DFT results

At the rev-vdW-DF2//r2SCAN+rVV10 level, the reaction O-SiMe2(NMe2)* + MeOH → O-SiMe2(OMe)* + HNMe2 (co-reactant's ligand exchange; following O-H* + SiMe2(NMe2)2 → O-SiMe2(NMe2)* + HNMe2; the grafted Si is bonded to one O of the surface) on α-cristobalite SiO2(101) surface with a single-silanol density of 4.9 nm⁻² (surface supercell of 1.63 nm²) (remark: not checked against measurements; includes a rearrangement after desorption; the by-product is still bonded) shows a ΔE_des of the gaseous product of -0.65 eV.

At the r2SCAN+rVV10 level, the reaction O-H* + GaMe3 → O-GaMe2* + CH4 (first ligand exchange) on Si(100)-(2×1), with one OH and one H on each dimer, and every OH on the same side of the row (1.18 nm² cell) (remark: not checked against measurements; includes a rearrangement after desorption) shows a ΔE_des of the gaseous product of -0.12 eV.

At the RPBE//r2SCAN+rVV10 level, the etch step (*Si)2GeF2 + HF(g) + H2O(g) → (*Si)GeF3 + *SiH + H2O(g) (HF breaking the Ge-Si back bond, with H2O as the proton's relay; once the site has reacted with 1 HF) on Si0.5Ge0.5(100)-(2×1), with one H on each dimer atom (at a site where one Ge atom starts bonded to F at 1.74, F at 1.76, Si at 2.39, Si at 2.39 Å, 1.22 nm² cell) (remark: not checked against measurements; a better way to the gas may need less; one random arrangement of the alloy) shows an energy change on desorption of the gaseous product of 0.02 eV.

According to rev-vdW-DF2//r2SCAN+rVV10, the reaction O-H* + Ru(EtCp)2 → O-Ru(EtCp)* + EtCpH (first ligand exchange) on hydroxylated α-Al2O3(0001), with 15.3 bridging OH per nm² (1.37 nm² cell) (remark: not checked against measurements; includes a rearrangement after desorption) has a ΔE_des of the gaseous product of -0.72 eV.

According to HSE06-D3(BJ)//r2SCAN+rVV10, the reaction O-H* + WF6 → O-WF5* + HF (first ligand exchange) on hydroxylated monoclinic HfO2(-111), with 2.3 terminal OH and 2.3 bridging OH per nm² (1.31 nm² cell) (remark: not checked against measurements; includes a rearrangement after desorption; other bonds change too) has a ΔE_des of the gaseous product of -0.16 eV.

At the RPBE//r2SCAN+rVV10 level, the etch step *Ni + *OH + HBr(g) → *Ni-Br + H2O(g) (HBr turning OH into H2O; once the site has reacted with 1 HBr) on bare NiO(100) (1.38 nm² cell) (remark: not checked against measurements; includes a rearrangement after desorption; no Hubbard U) shows an energy change on desorption of the gaseous product of -0.68 eV.

At the RPBE//r2SCAN+rVV10 level, the etch step *AlF + *N + HF(g) + H2O(g) → *AlF-F + *N-H + H2O(g) (HF splitting its H-F bond over AlF and N, with H2O as the proton's relay) on AlN(0001), with three F for every four top Al atoms (at a site with one N that starts bonded to Al at 1.91, Al at 1.93, Al at 1.94 and Al at 1.95 Å, 1.00 nm² cell) (remark: not checked against measurements; a better way to the gas may need less; other bonds change too; the polar slab has an unscreened field; the product isn't quite the equation's) shows an E_des of the gaseous product of 1.94 eV.

According to r2SCAN+rVV10, the etch step *RuCl2 + *Cl → RuCl3(g) (the Ru is an adatom, and takes Cl from the terrace) on Ru(0001) bearing 4.0 terrace Cl per nm² (cell area 1.01 nm²) (remark: not checked against measurements; a structure isn't fully relaxed; other bonds change too; the open-shell product is less sure) has a product desorption energy from the most stable adsorption geometry found of 5.01 eV.

At the HSE06-D3(BJ)//r2SCAN+rVV10 level, the etch step (*N)SiF3 + *Si-F → *N-*Si + SiF4(g), where the two that stay were already bonded before the step (SiF4 leaving, with a neighbour's F; once the site has reacted with 2 HF) on β-Si3N4(0001) surface terminated with 6.0 F and 6.0 NH per nm² (cell area 1.50 nm²) (remark: r2SCAN+rVV10 missed its lab check on desorption; the product is barely a minimum) shows an energy change on desorption of the gaseous product of 0.39 eV.

At the r2SCAN+rVV10 level, the etch step *TiF2 + *O + HF(g) + HF(g) → *TiF2-F + *O-H + HF(g) (HF splitting its H-F bond over TiF2 and O, with a second HF as the proton's relay) on fluorine-covered rutile TiO2(110) slab with 5.2 atop and 5.2 bridge-site F atoms per nm² (site containing one Ti center with initial ligands O (1.86, 1.90, 1.90, 2.02 Å) and F (1.97, 1.97 Å), 1.15 nm² slab cell) (remark: not checked against measurements; a better way to the gas may need less; sensitive to the slab's thickness; the surface is metastable, as it has a lower form) shows an energy change on desorption of the gaseous product of 0.42 eV.

According to ωB97M-V//r2SCAN+rVV10, the ligand transfer F* + Hhfac → hfac* + HF, which hands hfac to a top La atom (originally bonded to 9 F) on (0001) facet of LaF3 (cell area 1.33 nm²) (remark: not checked against measurements; includes a rearrangement after desorption) has an energy change on desorption of the gaseous product of 0.00 eV.

At the ωB97M-V//r2SCAN+rVV10 level, the reaction NH3(g) + CH3* → NH2* + CH4(g) (exchange with a surface group; the molecule's H atom bonds to the surface group's C atom, and the rest of the molecule stays on the surface) at a surface Ga atom on otherwise H-covered GaN(0001), with one Al atom in the nearest like top site that isn't bonded to the site (H on three top atoms in four, a neighbouring Ga bears H, 1.05 nm² cell) (remark: not checked against measurements; includes a rearrangement after desorption) shows a ΔE_des of the gaseous product of -0.09 eV.